Simulation summary

Mg/Nb co-substituted wurtzite GaN with cation-site fractions of 4.17% Mg and 2.08% Nb (stress-free, one quasi-random Ga45Mg2NbN48 cell, lowest unconstrained path found for polarization reversal in 48 formula units) was studied in r2SCAN+rVV10 (remark: not checked against measurements), where its energy barrier to polarisation reversal, ΔE_b equals 115.2 meV per formula unit.

An O atom (bonded to 3 In and 1 Zn; 2.66 Å from the defect) at an O vacancy (charge 0; the missing O was bonded to 3 In and 1 Zn; nearest metals In at 1.7 Å, Zn at 2.0 Å, In at 2.5 Å, In at 2.9 Å and In at 2.9 Å) in low-density amorphous structure of InGaZnO₄ at 5.53 grams per cubic centimetre was studied in HSE06 on r2SCAN geometries (remark: such values missed their lab check; a learned potential made the glass), where its ¹⁷O quadrupolar coupling constant C_Q equals -3.59 MHz.

Within r2SCAN, the Cl_Co defect in CoSi₂ (Fm3̄m, #225) (remark: not checked against measurements) is found to have an E_f − E_f,min for Cl sites, Co-rich limit bounded by zero native defect formation energy of 0.21 eV, an E_f − E_f,min for Cl sites, Si-rich limit bounded by zero native defect formation energy of 0.00 eV and a defect formation energy relative to the lowest-energy Cl site, with chemical potentials halfway between their extremes of 0.00 eV.

TiSi (Pnma) (0.2 at.% excess Ti) was studied in PBEsol + transition-state theory with r2SCAN vibrations (remark: the same calculation in r2SCAN missed its lab check on diffusion in compounds; leaves out a mechanism that could be faster; a lower path may exist), where its Arrhenius activation energy of the c-axis mass-transport diffusion coefficient of Ti (not the tracer coefficient) at 300 °C equals 2.93 eV, its log10 of the mass-transport (non-tracer) diffusion coefficient of Ti along the c axis in cm²/s at 100 °C equals -44.1, its log10 of the mass-transport (non-tracer) diffusion coefficient of Ti along the c axis in cm²/s at 300 °C equals -30.2 and its log10 of the mass-transport (non-tracer) diffusion coefficient of Ti along the c axis in cm²/s at 400 °C equals -26.4.

Within binary-encounter-Bethe (BEB) theory on Hartree-Fock orbitals with an ωB97M-V threshold, gaseous As(CF3)2 (name: bis(trifluoromethyl)arsenic) (remark: not checked against measurements) is found to have a 12 eV total electron ionisation (EI) cross-section of 0.162 Å², a 15 eV total electron ionisation (EI) cross-section of 0.651 Å², a 20 eV total electron ionisation (EI) cross-section of 1.67 Å², a 30 eV total electron ionisation (EI) cross-section of 4.82 Å², a 50 eV total electron ionisation (EI) cross-section of 8.62 Å² and a 70 eV total electron ionisation (EI) cross-section of 10.2 Å².

the reaction Rh(C2H4)2(acac)* → Rh(CH3C(O)CHC(CH2)O)(C2H4)2* + H* on Rh(111) precovered with 23.5 B per nm² (1.57 nm² cell, acac: acetylacetonate) was studied in optB88-vdW//rev-vdW-DF2 (remark: this method puts whole depositions too far uphill; an adsorbed state may be short-lived; the surface itself rearranges; the layer rearranges into a lower form than its reference; the layer has a lower arrangement that the search missed; the search may have missed a lower arrangement of the layer), where its Δ_rE for separately adsorbed species equals -2.04 eV.

t-phase Hf₀.₅Zr₀.₅O₂ (P42/nmc) with 6.25% Sc (cation-site basis) and 1.56% compensating O vacancies (O-site basis) (clamped to the polar phase's (001) plane at -2% biaxial strain, in its own lowest orientation, one quasi-random Hf15Zr15Sc2O63 cell) was studied in r2SCAN+rVV10, where its density equals 8.252 g/cm^3 and its effective polar vibrational mode frequency equals 225 cm-1.

Within r2SCAN with half a core hole, an O atom (neighbours Ga at 1.88 Å (which has 4 O), In at 2.10 Å (5 O), In at 2.11 Å (4 O); 2.62 Å from the defect) at an O vacancy (charge 0; the missing O was bonded to 4 In; nearest metals In at 1.7 Å, In at 1.9 Å, In at 2.4 Å, In at 2.7 Å and In at 3.5 Å) in amorphous In-Ga-Zn oxide (In:Ga:Zn = 4:1:1) (remark: such values missed their lab check; a learned potential made the glass) is found to have an O K-edge NEXAFS onset shift referenced to the same atom without the defect of -0.50 eV and a shift in the center of gravity of the O K-edge absorption relative to the same atom without the defect of -0.47 eV.

Within DLPNO-CCSD(T)/CBS//B3LYP-D4 plus ωB97M-V/SMD solvation with no outer waters and a literature proton hydration energy, the aqueous equilibrium [Ti(H2O)7]⁴⁺ ⇌ [Ti(OH)(H2O)5]³⁺ + H2O + H⁺ (remark: the same calculation in ωB97M-V/SMD missed its lab check; the method's mean absolute error on like measurements is 4.4 log units) is found to have a −log₁₀ K_a (T = 25 °C) of -29.6.

Within PBE0-D3(BJ)//ωB97X-D3(BJ), gaseous Ti(CH2SiMe3)Cl3 (name: trichloro(trimethylsilylmethyl)titanium) (remark: not checked against measurements) is found to have a vertical ionization energy of 9.67 eV, an EA (vertical) of 1.72 eV, an AEA of 2.29 eV and an anion VDE of 2.74 eV.

Within r2SCAN with semicore states, a Ga atom (bonded to 4 O at 1.83 to 1.87 Å) in amorphous multicomponent oxide with In, Ga and Zn cations in a mole ratio of 1:1:2 (defect-free, quenched sample 6) (remark: such values missed their lab check; a learned potential made the glass) is found to have a ⁷¹Ga QCC (C_Q) of -16.9 MHz.

Within r2SCAN-D4//ωB97X-D3(BJ), the gas-phase ion-pair formation e⁻ + WCl5(OH2) → WCl5⁻ + H2O⁺ + e⁻ (remark: not checked against measurements) is found to have a reaction threshold energy from thermochemistry at 0 K of 9.86 eV.

the reaction [Co(C₃H₄N₂)(H₂O)₅]²⁺ + C₃H₄N₂ ⇌ [Co(C₃H₄N₂)₂(H₂O)₄]²⁺ + H₂O in aqueous solution (ligand, in any protonation state: imidazole) was studied in ωB97M-V/SMD//B3LYP-D4 with no outer waters (remark: this method missed its lab check; the method's mean absolute error on like measurements is 8.1 log units), where its log10 of the complex formation constant at 25 °C equals 3.5 and its Δ_rG° at 25 °C equals -20.1 kJ/mol.

Within HSE06, Ta on Hf's site in free-standing monolayer 1T-HfSe2 is found to have a stable charge state, max. of 1 e and a minimum stable defect charge q_min of -1 e.

Within HSE06+rVV10 on r2SCAN+rVV10 geometries, one Li adatom on free-standing 1L 1H-MoS₂ with one substitutional Nb (Nb_Mo) (remark: not checked against measurements) is found to have a penetration barrier through the sheet from the landing site of 5.33 eV.

One Kr atom in trigonally bonded (sp²) a-BN (at one cell's bottleneck, in a ring of 8 B and 8 N atoms, centred 2.02 Å from the nearest atom of the undisturbed glass, closest contact Kr to B 2.48 Å) was studied in r2SCAN+rVV10 (remark: the glass is a bond-switching model), where its jump length across the barrier equals 5.5 Å, its maximum host-atom displacement between the endpoints of the migration step equals 0.2 Å, its migration energy E_m for that individual jump from its shallower side, computed with coarser settings equals 1.29 eV and its E_m of that single hop from its lower-energy site (coarser settings) equals 2.48 eV.

The Cu_C defect in 4H-SiC (4H polytype, quasi-cubic (k) C site, neutral, 3 unpaired electrons) was studied in r2SCAN + T-matrix (remark: not checked against measurements; leaves out scattering by the defect's spin or reorientation), where its phonon-scattering resonance frequency f_res equals 4.2 THz.

Within r2SCAN, a vacancy of Zr in HfZrO4 (Pc) (an ordered alloy, in its lowest form at each charge) (remark: not checked against measurements) is found to have a relaxation volume at charge -2, Fermi level at the top of the valence band of 5.2 Å^3, a relaxation volume in charge state -2 with the Fermi level at the conduction band minimum of 1.0 Å^3, a dE_f/dε_∥ ((001) biaxial strain, tension positive, charge state -2, E_F = E_VBM) of 39 meV/% and a strain derivative of the defect formation energy under uniaxial tension along [100], charge state -2, Fermi level at the VBM of 96 meV/%.

(001)-oriented polar orthorhombic Hf₀.₅Zr₀.₅O₂ (space group Pca2_1) between short-circuited titanium-terminated TiN(111) electrodes (8 cation planes thick, ordered alloy, rock-salt TiN strained to fit the film, abrupt single-domain model, polarization counted from cubic fluorite, with 1/2 N added for each outermost cation at its top interface, polarized away from the top interface) was studied in r2SCAN+rVV10 (remark: not checked against measurements; the film became distorted at an interface; the reference film became distorted at an interface; includes any change in the interface's reconstruction), where its formation energy with respect to the stoichiometric interface and N₂ at 0 K, without corrections equals -3.85 eV per N added.

Within ωB97M-V//ωB97X-D3(BJ), the dissociation of MoCl₃Br⁻ into MoCl₃ and Br⁻ in the gas phase (remark: not checked against measurements) is found to have a D(0 K) of 2.34 eV.

Within r2SCAN, vanadium incorporated on the silicon sublattice in sinoite (Si₂ON₂) is found to have a Bader charge of the V atom in charge state +1 of 2.14 e, a Bader charge of the V atom in charge state 0 of 2.00 e, a Bader charge of the V atom in charge state -1 of 1.78 e and a Bader charge of the V atom in charge state -2 of 1.48 e.

CH₂CHCH* → CHCHCH* + H* on Cu(111) was studied in r2SCAN+rVV10//rev-vdW-DF2 (remark: the same calculation in rev-vdW-DF2 missed its lab check), where its barrier height from the adsorbed reactant to the transition state equals 1.02 eV.

one Bi atom on a free-standing 1H-TaS₂ sheet with an isolated Ta vacancy was studied in RPBE on rev-vdW-DF2 geometries (remark: the same calculation in r2SCAN+rVV10 missed its lab check), where its E_bind at the most favourable binding site, free-atom reference, positive when bound equals 3.41 eV, its transition-state energy for penetration relative to the free atom equals -2.15 eV, its energy of the lowest-energy site referenced to the adatom on the pristine sheet equals -1.97 eV and its energy change from an adatom on the pristine sheet to the transition state for crossing the sheet equals -0.71 eV.

Within optB88-vdW//rev-vdW-DF2, the reaction PF2* → PF* + F* on Ni/Si-terminated NiSi(010) (axes b < a < c) (remark: not checked against measurements) is found to have a Δ_rE for separately adsorbed species of -1.28 eV.